DFT (r2SCAN) run on BaIrSn5 (space group P4/mmm), 193Ir Mössbauer spectrum finished: quadrupole splitting (Ir) = 0.46 mm/s, field gradient Vzz (Ir) = 3.01 ×10²¹ V/m², field gradient's asymmetry (Ir) = 0.00
DFT (r2SCAN) run on PdIr2RuLa8 (space group P2/m), Mössbauer signal from 193Ir nuclei finished: quadrupole splitting (Ir) = -2.65 mm/s, field gradient Vzz (Ir) = -15.0 ×10²¹ V/m², field gradient's asymmetry (Ir) = 0.95
DFT (r2SCAN) run on Y3Mg3Ir2Ag (space group P-62m), 193Ir Mössbauer spectrum finished: quadrupole splitting (Ir) = 2.51 mm/s, field gradient Vzz (Ir) = 16.3 ×10²¹ V/m², field gradient's asymmetry (Ir) = 0.00
DFT (r2SCAN) run on InIrY2 (space group P4/mmm), Mössbauer signal from 193Ir nuclei finished: quadrupole splitting (Ir) = 1.25 mm/s, field gradient Vzz (Ir) = 8.11 ×10²¹ V/m², field gradient's asymmetry (Ir) = 0.00
DFT (r2SCAN) run on Ir2MgLa2 (space group P4/mbm), Mössbauer signal from 193Ir nuclei finished: quadrupole splitting (Ir) = 2.54 mm/s, field gradient Vzz (Ir) = 15.4 ×10²¹ V/m², field gradient's asymmetry (Ir) = 0.64
DFT (r2SCAN) run on Zn2Ir3Y (space group P6/mmm), Mössbauer signal from 193Ir nuclei finished: quadrupole splitting (Ir) = -4.11 mm/s, field gradient Vzz (Ir) = -25.8 ×10²¹ V/m², field gradient's asymmetry (Ir) = 0.45
DFT (r2SCAN) run on Cu2IrBa6 (space group Pnnm), Mössbauer signal from 193Ir nuclei finished: quadrupole splitting (Ir) = 0.34 mm/s, field gradient Vzz (Ir) = 2.07 ×10²¹ V/m², field gradient's asymmetry (Ir) = 0.61
DFT (r2SCAN) run on AuCuIrMg3Y3 (space group P-6), Mössbauer signal from 193Ir nuclei finished: quadrupole splitting (Ir) = 4.12 mm/s, field gradient Vzz (Ir) = 26.7 ×10²¹ V/m², field gradient's asymmetry (Ir) = 0.00
DFT (r2SCAN) run on Ga2AuCuS4 (space group I-4), Mössbauer signal from 197Au nuclei finished: quadrupole splitting (Au) = 0.36 mm/s, field gradient Vzz (Au) = 3.40 ×10²¹ V/m², field gradient's asymmetry (Au) = 0.00
DFT (r2SCAN) run on CaTiNbIr2 (space group I-4m2), 193Ir Mössbauer spectrum finished: quadrupole splitting (Ir) = -3.95 mm/s, field gradient Vzz (Ir) = -25.5 ×10²¹ V/m², field gradient's asymmetry (Ir) = 0.13
DFT (r2SCAN) run on IrPtSrO6 (space group P312), Mössbauer signal from 193Ir nuclei finished: quadrupole splitting (Ir) = 1.84 mm/s, field gradient Vzz (Ir) = 11.9 ×10²¹ V/m², field gradient's asymmetry (Ir) = 0.00
DFT (r2SCAN) run on Y3Ni2Au (space group P4/mmm), 197Au Mössbauer spectrum finished: quadrupole splitting (Au) = -0.50 mm/s, field gradient Vzz (Au) = -4.75 ×10²¹ V/m², field gradient's asymmetry (Au) = 0.00
DFT (r2SCAN) run on GaIrYLa (space group Amm2), Mössbauer signal from 193Ir nuclei finished: quadrupole splitting (Ir) = -5.61 mm/s, field gradient Vzz (Ir) = -35.0 ×10²¹ V/m², field gradient's asymmetry (Ir) = 0.49
DFT (r2SCAN) run on IrRh5 (space group P4/mmm), Mössbauer signal from 193Ir nuclei finished: quadrupole splitting (Ir) = 0.22 mm/s, field gradient Vzz (Ir) = 1.45 ×10²¹ V/m², field gradient's asymmetry (Ir) = 0.00
DFT (r2SCAN) run on TaIrZnO6 (space group P42nm), Mössbauer signal from 193Ir nuclei finished: quadrupole splitting (Ir) = 3.51 mm/s, field gradient Vzz (Ir) = 22.7 ×10²¹ V/m², field gradient's asymmetry (Ir) = 0.15
r2SCAN+rVV10 run on InAuNa2Cl6 (space group P1), Mössbauer signal from 197Au nuclei finished: quadrupole splitting (Au) = -3.77 mm/s, field gradient Vzz (Au) = -35.3 ×10²¹ V/m², field gradient's asymmetry (Au) = 0.21
DFT (r2SCAN) run on SnAu2Gd2 (space group P4/mbm), Mössbauer signal from 197Au nuclei finished: quadrupole splitting (Au) = 1.71 mm/s, field gradient Vzz (Au) = 14.0 ×10²¹ V/m², field gradient's asymmetry (Au) = 1
DFT (r2SCAN) run on BaPdAuZn (space group R3m), 197Au Mössbauer spectrum finished: quadrupole splitting (Au) = 2.54 mm/s, field gradient Vzz (Au) = 24.0 ×10²¹ V/m², field gradient's asymmetry (Au) = 0.00
r2SCAN+rVV10 run on AuAg2NaCl8 (space group P2/m), Mössbauer signal from 197Au nuclei finished: quadrupole splitting (Au) = -0.95 mm/s, field gradient Vzz (Au) = -8.81 ×10²¹ V/m², field gradient's asymmetry (Au) = 0.28
DFT (r2SCAN) run on Zr2IrCu (space group Pmc21), 193Ir Mössbauer spectrum finished: quadrupole splitting (Ir) = 3.86 mm/s, field gradient Vzz (Ir) = 24.9 ×10²¹ V/m², field gradient's asymmetry (Ir) = 0.17
DFT (r2SCAN) run on Al4Pd3Ir (space group R3), Mössbauer signal from 193Ir nuclei finished: quadrupole splitting (Ir) = 0.01 mm/s, field gradient Vzz (Ir) = 0.097 ×10²¹ V/m², field gradient's asymmetry (Ir) = 0.00
DFT (r2SCAN) run on ZnIrFe (space group Cmcm), Mössbauer signal from 193Ir nuclei finished: quadrupole splitting (Ir) = -1.37 mm/s, field gradient Vzz (Ir) = -8.40 ×10²¹ V/m², field gradient's asymmetry (Ir) = 0.60
r2SCAN+rVV10 run on AuBr2Cl (space group P21/c), Mössbauer signal from 197Au nuclei finished: quadrupole splitting (Au) = -0.77 mm/s, field gradient Vzz (Au) = -6.64 ×10²¹ V/m², field gradient's asymmetry (Au) = 0.76
DFT (r2SCAN) run on IrPS (space group P213), Mössbauer signal from 193Ir nuclei finished: quadrupole splitting (Ir) = -0.86 mm/s, field gradient Vzz (Ir) = -5.56 ×10²¹ V/m², field gradient's asymmetry (Ir) = 0.00
DFT (r2SCAN) run on Cu3Ir2Hf4 (space group P-3m1), Mössbauer signal from 193Ir nuclei finished: quadrupole splitting (Ir) = 0.73 mm/s, field gradient Vzz (Ir) = 4.72 ×10²¹ V/m², field gradient's asymmetry (Ir) = 0.00
r2SCAN+rVV10 run on AuAgTl2Te2 (space group P-6m2), Mössbauer signal from 197Au nuclei finished: quadrupole splitting (Au) = 3.39 mm/s, field gradient Vzz (Au) = 31.9 ×10²¹ V/m², field gradient's asymmetry (Au) = 0.00
DFT (r2SCAN) run on LaAuOSe (space group Cmme), 197Au Mössbauer spectrum finished: quadrupole splitting (Au) = -3.38 mm/s, field gradient Vzz (Au) = -30.3 ×10²¹ V/m², field gradient's asymmetry (Au) = 0.56
DFT (r2SCAN) run on Au2CuSc (space group Pmmn), Mössbauer signal from 197Au nuclei finished: quadrupole splitting (Au) = 0.47 mm/s, field gradient Vzz (Au) = 4.38 ×10²¹ V/m², field gradient's asymmetry (Au) = 0.08
DFT (r2SCAN) run on Ir2Ni8Ge (space group C2/m), Mössbauer signal from 193Ir nuclei finished: quadrupole splitting (Ir) = 0.50 mm/s, field gradient Vzz (Ir) = 2.97 ×10²¹ V/m², field gradient's asymmetry (Ir) = 0.79
DFT (r2SCAN) run on Y3IrGa3Si2 (space group P-62m), 193Ir Mössbauer spectrum finished: quadrupole splitting (Ir) = 1.10 mm/s, field gradient Vzz (Ir) = 7.14 ×10²¹ V/m², field gradient's asymmetry (Ir) = 0.00
r2SCAN+rVV10 run on La4CuAu2Sb8 (space group I-42m), 197Au Mössbauer spectrum finished: quadrupole splitting (Au) = -0.32 mm/s, field gradient Vzz (Au) = -2.93 ×10²¹ V/m², field gradient's asymmetry (Au) = 0.35
DFT (r2SCAN) run on SrIrCuAl5 (space group Imm2), 193Ir Mössbauer spectrum finished: quadrupole splitting (Ir) = 0.97 mm/s, field gradient Vzz (Ir) = 6.14 ×10²¹ V/m², field gradient's asymmetry (Ir) = 0.39